{"formula": "CuAu-ordered InGaSb2", "sg": "P-4m2", "case": "+1% biaxial strain in the (001) plane", "xc": "PET-OMAD-S+D3(BJ) (machine-learned potential)", "lowest Γ-point phonon frequency excluding acoustic modes (imaginary reported as negative) [cm^-1]": 39.05}
{"formula": "Cs2RbBiF6", "sg": "#225", "xc": "DFT (PBE)", "lowest Γ-point phonon frequency excluding acoustic modes (imaginary reported as negative) [cm^-1]": -75.99}
{"formula": "ordered In0.5Ga0.25Al0.25As", "sg": "#25", "xc": "MACE-MPA-0 (machine-learned potential)", "lowest Γ-point phonon frequency excluding acoustic modes (imaginary reported as negative) [cm^-1]": 52.00}
{"formula": "TaCrC2", "sg": "#166", "xc": "PET-OMat-S (machine-learned potential)", "lowest Γ-point phonon frequency excluding acoustic modes (imaginary reported as negative) [cm^-1]": 23.17}
{"formula": "GaAl2AsSb2", "sg": "#156", "case": "-2.25% equibiaxial strain in (0001), other strain components zero", "xc": "DFT (PBE)", "lowest Γ-point phonon frequency excluding acoustic modes (imaginary reported as negative) [cm^-1]": 41.19}
{"formula": "Sr2ZrSnO6", "sg": "#87", "xc": "rigid-ion Morse (force field)", "lowest Γ-point phonon frequency excluding acoustic modes (imaginary reported as negative) [cm^-1]": -45.35}
{"formula": "Ni4Cd3Ge3", "sg": "P2/m", "xc": "DFT (PBEsol)", "lowest Γ-point phonon frequency excluding acoustic modes (imaginary reported as negative) [cm^-1]": 69.91}
{"formula": "NaAuTe", "sg": "#194", "case": "ε_[0001] = +1%, uniaxial", "xc": "PBE+D3(BJ)", "lowest Γ-point phonon frequency excluding acoustic modes (imaginary reported as negative) [cm^-1]": -32.47}
{"formula": "ordered Ba0.5Ca0.5TiO3", "sg": "#123", "case": "biaxial ε∥ = +0.5%, (001) plane", "xc": "rigid-ion Morse (force field)", "lowest Γ-point phonon frequency excluding acoustic modes (imaginary reported as negative) [cm^-1]": 97.51}
{"formula": "Cd4Zn2S3Se3", "sg": "#156", "xc": "Stillinger-Weber (force field)", "lowest Γ-point phonon frequency excluding acoustic modes (imaginary reported as negative) [cm^-1]": 39.28}
{"formula": "BaHgSe2", "sg": "R-3m", "xc": "r2SCAN meta-GGA", "lowest Γ-point phonon frequency excluding acoustic modes (imaginary reported as negative) [cm^-1]": 51.40}
{"formula": "TiIrCo2", "sg": "#123", "xc": "DFT (PBEsol)", "lowest Γ-point phonon frequency excluding acoustic modes (imaginary reported as negative) [cm^-1]": 167.9}
{"formula": "Cd5SSe4", "sg": "R3m", "xc": "Stillinger-Weber (force field)", "lowest Γ-point phonon frequency excluding acoustic modes (imaginary reported as negative) [cm^-1]": 42.43}
{"formula": "ordered Sc0.75Al0.25N", "sg": "#221", "xc": "r2SCAN meta-GGA", "lowest Γ-point phonon frequency excluding acoustic modes (imaginary reported as negative) [cm^-1]": -113.9}
{"formula": "ordered NaCl0.5Br0.5", "sg": "#166", "xc": "DFT (PBEsol)", "lowest Γ-point phonon frequency excluding acoustic modes (imaginary reported as negative) [cm^-1]": 92.43, "mean high-frequency relative permittivity": 2.764, "isotropically averaged refractive index n(λ → ∞)": 1.662, "birefringence Δn (ne − no)": -0.006}
{"formula": "NiAs-type chromium monotelluride", "sg": "#194", "xc": "DFT (PBEsol)", "lowest Γ-point phonon frequency excluding acoustic modes (imaginary reported as negative) [cm^-1]": 126.6}
{"formula": "Pb2SbPO6", "sg": "#225", "xc": "MACE-MPA-0 (machine-learned potential)", "lowest Γ-point phonon frequency excluding acoustic modes (imaginary reported as negative) [cm^-1]": -131.4}
{"formula": "NiAs-type molybdenum mononitride", "sg": "#194", "case": "P = 7.5 GPa", "xc": "DFT (PBE)", "lowest Γ-point phonon frequency excluding acoustic modes (imaginary reported as negative) [cm^-1]": 156.5}
{"formula": "InGaSeTe", "sg": "R3m", "case": "+2.4% biaxial strain in the (0001) plane", "xc": "PBE+D3(BJ)", "lowest Γ-point phonon frequency excluding acoustic modes (imaginary reported as negative) [cm^-1]": 39.95}
{"formula": "InBSb2", "sg": "#115", "case": "biaxial ε∥ = -1%, (001) plane", "xc": "PET-OMAD-S (machine-learned potential)", "lowest Γ-point phonon frequency excluding acoustic modes (imaginary reported as negative) [cm^-1]": 65.08}
{"formula": "2H-copper gallium oxide", "sg": "#194", "case": "biaxial ε∥ = +2%, (0001) plane", "xc": "PET-OMAD-S+D3(BJ) (machine-learned potential)", "lowest Γ-point phonon frequency excluding acoustic modes (imaginary reported as negative) [cm^-1]": 43.41}
{"formula": "ordered Mg0.6Zn0.4O", "sg": "#166", "xc": "SevenNet-l3i5+D3(BJ) (machine-learned potential)", "lowest Γ-point phonon frequency excluding acoustic modes (imaginary reported as negative) [cm^-1]": 97.64}
{"formula": "rhombohedral germanium monotelluride", "case": "ε_[0001] = +1.2%, uniaxial", "xc": "DFT (PBEsol)", "lowest Γ-point phonon frequency excluding acoustic modes (imaginary reported as negative) [cm^-1]": 86.13}
{"formula": "ZrGeSi4N8", "sg": "#6", "xc": "SevenNet-l3i5+D3(BJ) (machine-learned potential)", "lowest Γ-point phonon frequency excluding acoustic modes (imaginary reported as negative) [cm^-1]": 58.68}